First-principles data

| Formula | Space group | Functional | Result |
|---|---|---|---|
| CaNa4Cl6 | Cmcm | r2SCAN | V_zz at the Ca nucleus 2.17 ×10²¹ V/m²; (V_xx − V_yy)/V_zz at the Ca site 0.99; magnitude of C_Q(Ca) 2.14 MHz; highest Ca NQR frequency 0.410 MHz |
| InAgMg5 | P4/mmm | r2SCAN | V_zz at the Ag nucleus 3.34 ×10²¹ V/m²; (V_xx − V_yy)/V_zz at the Ag site 0.00; V_zz at the In nucleus 6.07 ×10²¹ V/m²; (V_xx − V_yy)/V_zz at the In site 0.00; magnitude of C_Q(In) 113 MHz; highest In NQR frequency 18.9 MHz |
| dimolybdenum nitride | P63/mmc | r2SCAN | V_zz at the Mo nucleus -2.74 ×10²¹ V/m²; (V_xx − V_yy)/V_zz at the Mo site 0.00; magnitude of C_Q(Mo) 1.46 MHz; highest Mo NQR frequency 0.437 MHz; V_zz at the N nucleus 0.41 ×10²¹ V/m²; (V_xx − V_yy)/V_zz at the N site 0.00 |
| lead formate | P212121 | r2SCAN+rVV10 | V_zz at the Pb nucleus -4.50 ×10²¹ V/m²; (V_xx − V_yy)/V_zz at the Pb site 0.91 |
| In16Fe3Y4 | P4/mmm | r2SCAN | V_zz at the Y nucleus 1.66 ×10²¹ V/m²; (V_xx − V_yy)/V_zz at the Y site 0.80 |
| Al3PdSc | Pnma | r2SCAN | V_zz at the Sc nucleus 2.06 ×10²¹ V/m²; (V_xx − V_yy)/V_zz at the Sc site 0.40; magnitude of C_Q(Sc) 10.9 MHz; highest Sc NQR frequency 2.31 MHz; V_zz at the Pd nucleus 2.90 ×10²¹ V/m²; (V_xx − V_yy)/V_zz at the Pd site 0.07 |
| C8H12N2NiO4S2 | P21 | r2SCAN+rVV10 | V_zz at the Ni nucleus -5.53 ×10²¹ V/m²; (V_xx − V_yy)/V_zz at the Ni site 0.39; magnitude of C_Q(Ni) 21.7 MHz; highest Ni NQR frequency 11.1 MHz |
| KCu2AsBr6 | R-3 | r2SCAN+rVV10 | V_zz at the K nucleus -0.30 ×10²¹ V/m²; (V_xx − V_yy)/V_zz at the K site 0.00; magnitude of C_Q(K) 0.431 MHz; highest K NQR frequency 0.215 MHz; V_zz at the Cu nucleus 8.64 ×10²¹ V/m²; (V_xx − V_yy)/V_zz at the Cu site 0.00 |
| Ti2MgScN | P4/mmm | r2SCAN | V_zz at the N nucleus 0.63 ×10²¹ V/m²; (V_xx − V_yy)/V_zz at the N site 0.04; magnitude of C_Q(N) 0.310 MHz; highest N NQR frequency 0.236 MHz |
| CrCaTlCl6 | P-31c | r2SCAN+U+rVV10 | V_zz at the Tl nucleus -3.33 ×10²¹ V/m²; (V_xx − V_yy)/V_zz at the Tl site 0.00; V_zz at the Ca nucleus 1.40 ×10²¹ V/m²; (V_xx − V_yy)/V_zz at the Ca site 0.00; magnitude of C_Q(Ca) 1.39 MHz; highest Ca NQR frequency 0.297 MHz |
| Cs3Rh2O6 | R-3 | r2SCAN | V_zz at the Cs nucleus -14.6 ×10²¹ V/m²; (V_xx − V_yy)/V_zz at the Cs site 0.45; magnitude of C_Q(Cs) 1.22 MHz; highest Cs NQR frequency 0.255 MHz |
| Cd2Cs3GeBr9 | P-3m1 | r2SCAN+rVV10 | V_zz at the Cd nucleus 0.089 ×10²¹ V/m²; (V_xx − V_yy)/V_zz at the Cd site 0.00; V_zz at the Ge nucleus 0.51 ×10²¹ V/m²; (V_xx − V_yy)/V_zz at the Ge site 0.00; magnitude of C_Q(Ge) 2.44 MHz; highest Ge NQR frequency 0.407 MHz |
| InPS4 | C2/m | r2SCAN+rVV10 | V_zz at the In nucleus -10.3 ×10²¹ V/m²; (V_xx − V_yy)/V_zz at the In site 0.33; magnitude of C_Q(In) 193 MHz; highest In NQR frequency 31.9 MHz; V_zz at the P nucleus 1.98 ×10²¹ V/m²; (V_xx − V_yy)/V_zz at the P site 0.85 |
| TlCoUS3 | Cmcm | r2SCAN | V_zz at the Tl nucleus -3.44 ×10²¹ V/m²; (V_xx − V_yy)/V_zz at the Tl site 0.95; V_zz at the Co nucleus 4.35 ×10²¹ V/m²; (V_xx − V_yy)/V_zz at the Co site 0.04; magnitude of C_Q(Co) 44.2 MHz; highest Co NQR frequency 9.47 MHz |
| CaSr2P4 | Fdd2 | r2SCAN+rVV10 | V_zz at the Sr nucleus -2.14 ×10²¹ V/m²; (V_xx − V_yy)/V_zz at the Sr site 0.96; magnitude of C_Q(Sr) 15.8 MHz; highest Sr NQR frequency 2.43 MHz; V_zz at the Ca nucleus 2.85 ×10²¹ V/m²; (V_xx − V_yy)/V_zz at the Ca site 0.55 |
| In2CuTi | P4/mmm | r2SCAN | V_zz at the Ti nucleus -0.34 ×10²¹ V/m²; (V_xx − V_yy)/V_zz at the Ti site 0.00; magnitude of C_Q(Ti) 2.04 MHz; highest Ti NQR frequency 0.438 MHz; V_zz at the Cu nucleus 2.35 ×10²¹ V/m²; (V_xx − V_yy)/V_zz at the Cu site 0.00 |